Calculated properties

Within DFT (r2SCAN), W2Si (space group I4/mcm) is found to have a net magnetic moment μ of 0.00 μ_B/atom.
Within DFT (r2SCAN), RhTi<sub>4</sub>Se<sub>8</sub> (rhodium titanium selenide) (space group No. 164) (remark: the magnetic order is undecided) is found to have a net magnetic moment μ of 0.00 μ_B/atom.
Sn<sub>7</sub>Ge<sub>24</sub>TcTe<sub>32</sub> (space group No. 160) was studied in r2SCAN+rVV10 (remark: the magnetic order is undecided), where its net magnetic moment μ equals 0.02 μ_B/atom.
Mg<sub>2</sub>ZnO<sub>3</sub> (magnesium zinc oxide) (space group No. 164) was studied in r2SCAN+rVV10, where its net magnetic moment μ equals 0.00 μ_B/atom.
Within r2SCAN+rVV10, Zn5Ga10Se12S8 (space group I-42m) is found to have a net magnetic moment μ of 0.00 μ_B/atom.
Within r2SCAN+U+rVV10, Li<sub>2</sub>Co<sub>3</sub>O<sub>6</sub> (lithium cobalt oxide) (space group No. 164) is found to have a net magnetic moment μ of 0.00 μ_B/atom.
B<sub>2</sub>Se<sub>3</sub> (space group No. 9) was studied in DFT (r2SCAN), where its net magnetic moment μ equals 0.00 μ_B/atom.
Within DFT (r2SCAN), AcW<sub>4</sub>Mo<sub>2</sub>N<sub>9</sub> (actinium tungsten molybdenum nitride) (space group No. 63) is found to have a net magnetic moment μ of 0.00 μ_B/atom.
intermetallic Y<sub>2</sub>OsRh (space group No. 225) was studied in DFT (r2SCAN), where its net magnetic moment μ equals 0.00 μ_B/atom.
Within DFT (r2SCAN), CsNaGeSi5As6 (space group P21/m) is found to have a net magnetic moment μ of 0.00 μ_B/atom.
MoSeS (space group No. 58) was studied in DFT (r2SCAN), where its net magnetic moment μ equals 0.00 μ_B/atom.
Cs<sub>2</sub>Ba<sub>4</sub>CuZn<sub>4</sub>Ge<sub>4</sub>Si<sub>25</sub> (space group No. 82) was studied in DFT (r2SCAN), where its net magnetic moment μ equals 0.00 μ_B/atom.
Within r2SCAN+rVV10, In<sub>19</sub>As<sub>14</sub>Te<sub>7</sub> (space group No. 157) is found to have a net magnetic moment μ of 0.00 μ_B/atom.
FeAl2Te4 (space group R-3m) was studied in r2SCAN+rVV10, where its net magnetic moment μ equals 0.00 μ_B/atom.
Mg3HfTa6O20 (space group Cmm2) was studied in hybrid DFT (HSE06), where its net magnetic moment μ equals 0.00 μ_B/atom.
Li3MgZnAl7Sb4Te8 (space group P1) was studied in r2SCAN+rVV10, where its net magnetic moment μ equals 0.00 μ_B/atom.